| formula | symmetry | system | functional | remark | defect relaxation volume [Å³] |
|---|---|---|---|---|---|
| HfB2 | P6/mmm | F migration by the interstitial mechanism, at the highest saddle for diffusion within the (001) plane, F next to 2 Hf and 4 B | r²SCAN | rough, from a coarse k-mesh | 14.6 |